Computed values

According to DD-r2SCAN, In on Hf's site in monoclinic HfO2 [P21/c] (net spin 1 μB at charge 0 and 0 μB at charge -1) (remark: the same atoms are lower as another defect; such values missed their lab check) has a vertical transition energy for radiative electron capture, initial charge state 0 of 4.05 eV.
According to rev-vdW-DF2//r2SCAN+rVV10, the reaction SiMe2(NMe2)2 → SiMe2(NMe2)* + NMe2* (SiMe2(NMe2)2 = bis(dimethylamino)dimethylsilane) on bare W(110) (1.13 nm² cell) (remark: not checked against measurements) has a ΔEr for forming the adsorbed products from the non-interacting reactants, with the surface annealed of -2.93 eV.
At the HSE06 on r2SCAN geometries level, an O atom (neighbours Ga at 1.83 Å (which has 3 O), In at 2.15 Å (5 O), In at 2.20 Å (6 O); 2.89 Å from the defect) at an O vacancy (charge +1; the missing O was bonded to 3 Ga; nearest metals Ga at 1.9 Å, Ga at 2.2 Å, Ga at 2.2 Å, Ga at 3.3 Å and In at 3.3 Å) in non-crystalline In-Ga oxide of metal composition In:Ga = 1:1 (remark: not checked against measurements; a learned potential made the glass; it may ionize in a larger cell; this form is never the stable one in HSE06) shows an oxygen-17 isotropic hyperfine coupling (HFC) of -55.8 MHz, an oxygen-17 principal hyperfine parameter A of smallest magnitude of -47.6 MHz, an oxygen-17 principal hyperfine parameter A of intermediate magnitude of -48.2 MHz and a ¹⁷O HFC tensor principal value of greatest magnitude of -71.6 MHz.
According to PBE0-D3(BJ), gaseous TiCl3(hmds) (hmds: bis(trimethylsilyl)amido) has a shortest Ti-Cl distance, centre to ligand of 2.193 Å, a maximum Ti-Cl distance between the central atom and its ligands of 2.205 Å, an interatomic distance between the central titanium atom and the nitrogen atom of the ligand of 1.827 Å, an intrinsic atomic orbital charge on the central Ti of 1.24 e and a Bader charge of the central Ti atom of 2.08 e.
According to DFT (r2SCAN), an O atom (neighbours Ga at 1.84 Å (which has 3 O), Zn at 1.93 Å (4 O), In at 2.15 Å (5 O); 3.18 Å from the defect) at an O vacancy (charge +1; the missing O was bonded to 2 In, 1 Ga and 1 Zn; nearest metals Ga at 2.0 Å, Zn at 2.5 Å, In at 2.7 Å, In at 3.1 Å and In at 3.6 Å) in amorphous In-Ga-Zn-O (In:Ga:Zn = 3:2:1) (remark: not checked against measurements; a learned potential made the glass; it may ionize in a larger cell; this form is never the stable one in HSE06) has an oxygen-17 isotropic hyperfine coupling (HFC) of -72.2 MHz, an oxygen-17 principal hyperfine parameter A of smallest magnitude of -63.5 MHz, an oxygen-17 principal hyperfine parameter A of intermediate magnitude of -63.9 MHz and a ¹⁷O HFC tensor principal value of greatest magnitude of -89.3 MHz.
According to harmonic transition-state theory on r2SCAN+rVV10//rev-vdW-DF2, the reaction Ti(N(CH3)2)2Cp(NH)* → Ti(N(CH3)2)Cp(NH)* + N(CH3)2* on N/Ti-terminated TiN(100) (remark: the same calculation in rev-vdW-DF2 missed its lab check on barriers) has a lg(k_fwd/s⁻¹) at 200 °C of 6.8, a lg(k_fwd/s⁻¹) at 300 °C of 7.9, a lg(k_fwd/s⁻¹) at 400 °C of 8.7 and a log10 kb (s⁻¹ per site, unit coverages) at 300 °C of 1.0.
According to r2SCAN with HSE06 band edges, the point defect Ru_i in anosovite-type tantalum(V) nitride (dopant-favourable growth limit, μ_Ru − μ_Ru(elemental) = 0 eV) (remark: a lower state may be missing; an unsure finite-size correction; not checked against measurements) has a formation energy in the +6 charge state with the Fermi level at the valence band maximum of -2.85 eV and a formation energy in the +5 charge state with the Fermi level at the valence band maximum of -2.84 eV.
At the optB88-vdW//rev-vdW-DF2 level, the reaction Hf(NH2)Cl4* → HfCl4* + NH2* on Hf/N-terminated HfN(100) (remark: the same calculation in rev-vdW-DF2 missed its lab check; the program warned about an electronic state) shows an activation energy from the adsorbed reactant of 1.07 eV.
According to CCSD(T) with measured sublimation enthalpies, the reaction Ru(cod)(CO)3(g) + 1/9 (CH3)3CNH2(g) → Ru(s) + 59/18 CH3CCH(g) + 3/2 CO2(g) + 1/9 HCN(g) (cod: 1,5-cyclooctadiene) has a ΔHr at 298 K of 4.55 eV.
According to r2SCAN+rVV10//rev-vdW-DF2, CH3CH2CH on Si-terminated tetragonal MoSi2(112) (remark: the same calculation in rev-vdW-DF2 missed its lab check) has an E_form using CH4 gas and H2 gas as references of 1.89 eV.
At the r2SCAN on r2SCAN+rVV10 geometries level, a freestanding ZrO2 membrane with (101) faces and 6 cation layers, derived from the tetragonal P42/nmc polymorph (indexed on a 3.6 × 3.6 × 5.2 Å cell, bare, doped with 1 La for Zr and 1 interstitial H per 45 Å² cell, dopants in the outermost cation layer) (remark: not checked against measurements) shows an E_sol (from H2O and hexagonal La2O3, releasing m-ZrO2) of -2.196 eV per La and a doping-induced shift of the dopant-side vacuum level relative to the far-side vacuum level of -1.17 eV.
At the ωB97M-V//ωB97X-D3(BJ) level, the gas-phase dissociation Ta(NtBu)H⁺ → Ta(NtBu) + H⁺ (remark: not checked against measurements) shows a ΔE_diss(0 K) of 9.36 eV.